Relaxed structures from a DFT study of these cases:
- the sublimation Al(tmeda)H3(s) → Al(tmeda)H3(g); chain structure
- the sublimation 2 Al(tmeda)H3(s) → Al2C12H38N4(g); chain structure
- gaseous Al(tmeda)H3 in the saturated vapor over solid Al(tmeda)H3; chain structure
- gaseous Al2C12H38N4 in the saturated vapor over solid Al(tmeda)H3; chain structure
- gaseous Al2C12H38N4, the dimer of Al(tmeda)H3

They can include metastable forms, forms that only their symmetry keeps from distorting, and reference structures, such as a clean host or a free molecule. Many lattices were held, and may come from another functional.

A free molecule (1 Al, 6 C, 19 H and 2 N atoms), relaxed in rev-vdW-DF2:
28
pbc="F F F"
H -0.636 -1.04 2.903
H 0.379 -1.77 1.606
H 1.139 -0.731 2.834
H 0.706 1.597 2.919
H -0.268 2.395 1.656
H -1.084 1.363 2.885
H -2.045 -0.157 1.198
H -1.454 1.161 0.162
H 1.298 -1.027 -3.011
H -0.261 -1.917 -3.009
H 0.955 -2.176 -1.702
H 0.266 1.1 -3.048
H -1.39 0.397 -3.068
H -0.897 1.582 -1.81
H -2.046 -0.975 -1.07
H -0.714 -1.795 -0.23
H 2.617 1.054 1.707
H 1.548 1.893 -0.609
H 2.34 -0.816 -0.153
N 0.02 0.315 1.386
C 0.231 -0.884 2.235
C -0.173 1.491 2.273
C -1.206 0.162 0.55
C 0.503 -1.426 -2.364
C -0.553 0.733 -2.415
C -1.043 -0.814 -0.607
N -0.057 -0.343 -1.567
Al 1.827 0.627 0.349

A free molecule (2 Al, 12 C, 38 H and 4 N atoms), relaxed in rev-vdW-DF2:
56
pbc="F F F"
H 3.763 1.782 2.597
H 3.775 0.193 1.745
H 3.527 1.683 0.813
H 1.624 3.015 2.805
H 1.547 2.942 1.005
H 0.172 2.343 1.975
H 2.043 0.941 4.043
H 0.431 0.587 3.383
H -2.761 1.129 -0.425
H -3.582 2.589 -1.045
H -1.825 2.638 -0.643
H -3.063 3.479 -3.184
H -1.287 3.439 -2.878
H -1.987 2.597 -4.305
H -0.792 0.8 -3.591
H -0.271 1.418 -1.991
H 2.372 -3.141 1.741
H 0.733 -3.848 1.763
H 1.679 -3.768 3.281
H -1.082 -2.627 2.558
H -0.395 -2.403 4.201
H -0.898 -0.99 3.205
H 0.701 -1.747 -3.493
H 1.319 -0.126 -3.005
H 2.04 -1.587 -2.298
H -0.516 -3.113 -1.786
H 0.899 -2.876 -0.691
H -0.739 -2.412 -0.144
H 1.834 -1.358 4.381
H 2.827 -1.263 2.912
H -1.644 -1.236 -2.672
H -1.794 -0.549 -1.037
H -5.002 1.818 -3.348
H -4.236 -0.53 -2.174
H -3.259 0.133 -4.653
H 1.441 1.328 -0.757
H -0.443 0.115 0.819
H 2.243 -1.074 0.19
N 1.857 1.075 1.935
C 3.32 1.19 1.773
C 1.268 2.43 1.935
C 1.506 0.42 3.223
C -2.643 2.02 -1.051
C -2.155 2.868 -3.254
C -1.058 0.854 -2.525
C 1.447 -3.232 2.331
C -0.431 -1.984 3.168
C 1.101 -1.143 -2.655
C -0.066 -2.462 -1.012
C 1.815 -1.071 3.301
C -1.168 -0.553 -1.94
N -2.337 1.63 -2.453
N 0.885 -1.91 2.554
N 0.149 -1.097 -1.53
Al -3.937 0.611 -3.268
Al 1.056 0.035 0.174
